Within PBEsol ΔSCF on r2SCAN geometries, substitutional bismuth paired with substitutional aluminum in c-elemental silicon (charge 0, atom: Al with 3 Si at 2.39 Å and 1 Bi at 2.66 Å, part of the defect) (remark: such values missed their lab check, which had only other elements; one k-point can split like atoms by about 0.3 eV) is found to have an Al 2p core-level shift with respect to Al_Si in the -1 charge state of 0.63 eV.

A Zn atom (bonded to 3 O and 1 H; to 4 O without the defect; 1.83 Å from the defect) at interstitial H (charge -1; as H on metal; nearest metals Ga at 1.7 Å, Zn at 1.8 Å, Zn at 2.1 Å, Zn at 3.3 Å and Ga at 3.7 Å) in amorphous InGaZnO4 of low density (5.53 g/cm³) was studied in DFT (r2SCAN) (remark: not checked against measurements; a learned potential made the glass; usually not the lowest form at this charge; includes a lasting rearrangement of the glass; without the cell's charged background, about 0.2 eV higher per unit of positive charge; with the core hole its sign may differ), where its initial-state Zn 1s core-level binding energy shift relative to the Zn average in the defect-free film equals -0.25 eV and its initial-state zinc 1s core-electron binding energy minus that of the same atom without the defect equals 0.32 eV.

The etch reaction ScF3(s) + CO(g) → ScF3(CO)(g) of bulk solid phase of ScF₃ [Pm-3m] was studied in ωB97M-V//r2SCAN+rVV10 (remark: only r2SCAN+rVV10 has a lab check's verdict), where its overall ΔE per removed atom equals 3.22 eV.

Within r2SCAN + T-matrix and Boltzmann transport, cadmium substituting for gallium in wurtzite gallium mononitride (charge -1, no free-carrier scattering, 1e20 defects/cm³) (remark: this method missed its lab check on dopants that give free carriers; the defect's scattering is probably a little low) is found to have an avg. phonon-defect relaxation rate 1/τ_def (f = 1 THz) of 0.072 ns⁻¹, an avg. phonon-defect relaxation rate 1/τ_def (f = 1.5 THz) of 0.48 ns⁻¹, an avg. phonon-defect relaxation rate 1/τ_def (f = 2 THz) of 2.6 ns⁻¹, an avg. phonon-defect relaxation rate 1/τ_def (f = 3 THz) of 140 ns⁻¹, an avg. phonon-defect relaxation rate 1/τ_def (f = 4 THz) of 58 ns⁻¹ and an avg. phonon-defect relaxation rate 1/τ_def (f = 6 THz) of 44 ns⁻¹.

Within DFT (r2SCAN), decohesion between adjacent (100) planes in ruthenium monoaluminide (RuAl) [Pm3̄m] (remark: this method missed its lab check; r2SCAN probably overstates the clean faces' magnetism; leaves out plastic flow and lattice trapping) is found to have a minimum Griffith mode-I fracture toughness over crack-front directions of 1.30 MPa m^0.5 and a Griffith fracture toughness K_Ic (max. over crack front orientations) of 1.32 MPa m^0.5.

Within DFT (r2SCAN), diffusion of interstitial carbon in ruthenium monosilicide (RuSi) [Pm3̄m] (remark: not checked against measurements) is found to have a migration barrier for 3D diffusion without ZPE correction of 1.60 eV and a 3D migration energy barrier Em with zero-point correction of 1.57 eV.

Within rev-vdW-DF2, N substituting for one Si atom in the outermost atomic layer of Si-terminated PtSi(011) (axes b < a < c, N relaxes off the site) (remark: this method missed its lab check on pure metals) is found to have a formation energy of substitutional N at the Si site relative to NH₃(g) − 3/2 H₂(g) and Si(s) of 2.91 eV.

An O atom (bonded to 1 In, 1 Ga and 1 Zn at 1.85 to 2.09 Å) in a-In–Ga–Zn–O with cation ratio In:Ga:Zn = 1:3:2 (defect-free, quenched sample 2) was studied in DFT (r2SCAN) (remark: such values missed their lab check; a learned potential made the glass), where its ¹⁷O C_Q equals 4.43 MHz and its quadrupolar asymmetry parameter ηQ equals 0.40.

Within transition-state theory on rev-vdW-DF2//r2SCAN+rVV10, the reaction [C4H7O]* + Hf(OtBu)4 → OtBu* + [C4H7O]Hf(OtBu)3* (Hf(OtBu)4 = tetrakis(tert-butoxo)hafnium) at a full inhibitor layer of butanal (bound by butanal → C4H7O* + ½ H2; 3.8 per nm²), less one molecule per cell, on clean (0001) facet of Ru (1.57 nm² cell, gas at 10 Pa) (remark: not checked against measurements; with estimated vibrations) is found to have a common logarithm of the net per-site reaction rate in s⁻¹ at 150 °C, competition from other reactions ignored of -23.4, a common logarithm of the net per-site reaction rate in s⁻¹ at 250 °C, competition from other reactions ignored of -20.0 and a common logarithm of the net per-site reaction rate in s⁻¹ at 350 °C, competition from other reactions ignored of -17.6.

Within r2SCAN+rVV10, a C atom (bonded to H and 2 N; C-N 1.33 Å) of intact adsorbed 1,2,4-triazole on O-covered Mo(110) (0.50 ML, threefold sites, 2×1) (coverage 0.89 per nm²) is found to have a C–H bond length of 1.08 Å and a vertical distance above the highest heavy atom of the adsorbate-free surface of 3.1 Å.

a substrate-free Hf₀.₅Zr₀.₅O₂ film with a thickness of 6 cation layers, cut parallel to the (001) plane of the polar Pca21 crystal (polar axis c, Hf and Zr in alternate planes, 1×2 cell, with 1 × (OH⁻ added on the positive face and H⁺ added on the negative face) per 53 Å² cell) was studied in LDA on r2SCAN+rVV10 geometries (remark: not checked against measurements; sensitive to the arrangement of H), where its vacuum level (VL) offset of the +P face with respect to the −P face equals 1.00 eV.

A Ga atom (bonded to 4 O; 3.28 Å from the defect) at interstitial H (charge -1; as H on metal; nearest metals Ga at 1.5 Å, In at 2.3 Å, Zn at 2.5 Å, Zn at 2.5 Å and Zn at 3.1 Å) in amorphous In-Ga-Zn oxide (In:Ga:Zn = 1:1:4) was studied in LAK on r2SCAN geometries (remark: such values missed their lab check; a learned potential made the glass; usually not the lowest form at this charge; includes a lasting rearrangement of the glass), where its C_Q (e²qQ/h) of ⁷¹Ga equals 10.4 MHz.

the surface step IrH* + H* → Ir* + H₂* on the Ir(111) surface was studied in optB88-vdW//rev-vdW-DF2 (remark: this method puts whole depositions too far uphill), where its ΔEr (each adsorbed species calculated separately) equals 0.94 eV.

An O atom (bonded to 3 In and 1 Ga at 1.85 to 2.30 Å) in a-In–Ga–Zn–O with cation ratio In:Ga:Zn = 3:1:1 (defect-free, quenched sample 2) was studied in r2SCAN with semicore states (remark: such values missed their lab check; a learned potential made the glass), where its ¹⁷O C_Q equals 3.23 MHz.

Within hybrid DFT (HSE06), O_i defect in amorphous In-Zn oxide, cation ratio In:Zn = 1:3 (at a site where it rests at charge 0 as a peroxide ion, with O bonded to Zn at 1.94 Å, Zn at 2.08 Å, Zn at 2.15 Å, and O bonded to Zn at 1.99 Å, Zn at 2.14 Å, Zn at 2.29 Å) (remark: a learned potential made the glass; not checked against measurements, and a related check on crystals missed; one site in one model; includes a lasting rearrangement of the glass) is found to have a charge-state transition level (0/−2) referenced to the VBM of 1.55 eV.

A Zn atom (neighbours O at 1.92, 1.97 and 2.00 Å; H at 1.67 Å; nearest metal Zn at 2.97 Å; 1.67 Å from the defect) at an O vacancy holding one H (charge +1; as H on metal; the missing O was bonded to 4 Zn; nearest metals Zn at 1.7 Å, Zn at 2.1 Å, Zn at 2.8 Å, Zn at 3.2 Å and Zn at 3.6 Å) in gallium zinc oxide (amorphous, 1 Ga per 5 Zn) was studied in LAK ΔSCF on r2SCAN geometries (remark: not checked against measurements; a learned potential made the glass; includes a lasting rearrangement of the glass; without the cell's charged background, about 0.2 eV higher per unit of positive charge), where its Zn 2p binding energy relative to the average for zinc in the defect-free film equals 0.02 eV.